Simulation summary

At the r2SCAN level, He trapped at a vacancy of N in Ti2N (space group P42/mnm) (He next to 4 Ti) shows a Bader charge on He of -0.20 e and a V_Bader(He) of 4.6 Å³.